Calculated properties

[PBEsol+D3(BJ)] Ga2Al2AsSb3 (space group Pm), neutral Ga-on-Sb antisite defect (GaSb) (site 1 of 3), 32-atom simulation cell, with respect to the elemental phases (remark: doubtful: it includes the strain energy of another functional's geometry): energy of formation = 1.75 eV
[LAK] AlPb3 (space group Pm-3m): elastic Debye temperature θD = 94.18 K
[GGA-PBEsol] YNbO4 (space group P2/c), neutral Nb vacancy, 24-atom cell, from the pure elements: energy of formation = 17.19 eV
[GGA-PBE] Bi3SbSe2Te4 (0 1 0) surface (space group Cm), d_slab = 4.3 Å: EA = 3.28 eV
[GGA-PBEsol] AuFeTe2 (space group P-3m1), (10-10) surface, 7.2 Å film (remark: doubtful): surface energy γ = 0.59 J/m²
[GGA-PBE] TaMoSSe3 (space group P3m1), Br at the S position (BrS), site fraction 1/4: D(E) averaged from about 0.4 eV below to about 0.4 eV above EF = 0.486 states/eV per atom
[GGA-PBE] SnAl2GeO6 (space group R3): V/N = 10.7 A^3/atom
[r²SCAN] Hf2Te3S3, neutral Te-on-S antisite defect (TeS) (site 3 of 3) in a sheet, with +1% equibiaxial in-plane strain applied to a 32-atom cell: WF = 4.80 eV
[HSE] Y2Al3In3N8 (space group R-3m): computed energy band gap = 2.33 eV
[PBE+D3(BJ)] ScSbSTe2 (space group R3m), ultrathin sheet, 2-layer stack: avg. NN distance rNN = 2.831 Å, thickness between the outermost atoms = 16.49 Å, mean interlayer distance = 9.726 Å
[r2SCAN+D3(BJ)-ATM] TiZrC2 (1 1 0) surface (space group P4/mmm), d_slab = 20.5 Å: WF = 4.06 eV
[GGA-PBEsol] HfTaTiRuO8 (space group P-1): magnetic moment = 0.08 μ_B/atom
[GGA-PBE] AlSb, thin film exposing the (110) face, thickness ~9 Å, P replacing the outermost Sb atoms: EA = 4.30 eV
[GGA-PBE] SnSi5 (space group P3m1): lowest zone-centre optic mode frequency (negative when imaginary) = 66.74 1/cm
[PBE+D3(BJ)] In5GaSe4S2 (space group Cm), ultrathin sheet, 1-layer-thick film (remark: doubtful): E_vac − E_VBM = 6.08 eV
[r²SCAN] In2GaAlSeS5 (space group P1): directionally averaged hole effective mass (harmonic mean) = 0.686 mₑ, alloy formation enthalpy from the R3 parent compounds In2GaAlSe6 and In2GaAlS6 = 6.881 meV/atom
[GGA-PBEsol] In4GaPAs4 (space group I-4m2): length of lattice vector a = 4.217 Å, unit cell dimension c = 29.82 Å, calculated density = 5.383 g cm⁻³, avg. NN distance rNN = 2.564 Å, minimum nearest-neighbour distance = 2.496 Å
[PET-OMat-S (machine-learned potential)] L10 NiZn (1 1 0) surface, d_slab = 7.5 Å: surface energy γ = 1.60 J/m²
[r²SCAN] cubic BAs (space group F-43m), neutral As vacancy, 54-atom cell: largest single-site spin moment (m_max) = 0.104 μ_B
[PET-OMAD-S (machine-learned potential)] Cd2Hg2Zn4P4BrCl3 (space group Fmm2): K0 = 37 GPa
[r²SCAN] GaAl4Sb5 (1 0 0) surface (space group Imm2), d_slab = 4.4 Å: avg. NN distance rNN = 2.612 Å, separation of the film's two opposite outermost atomic planes = 2.730 Å, minimum nearest-neighbour distance = 2.600 Å
[GGA-PBEsol] cubic PdSe2 (0 0 1) surface, d_slab = 9.4 Å (remark: doubtful: it includes the strain energy of another functional's geometry): surface energy γ = 0.45 J/m²
[HSE06+D3(BJ)] In3NPAs (0 1 0) surface (space group Cm), d_slab = 8.1 Å: E_vac − E_VBM = 5.61 eV
[DFT-LDA] SiO2 (space group Pna2_1): computed widest band gap in the vicinity of the Fermi level = 6.997 eV, computed HOMO-LUMO energy gap ΔEHL = 6.997 eV [measured: SiO2 (amorphous): band gap = 8.8 eV (photoconductivity threshold taken as the gap)]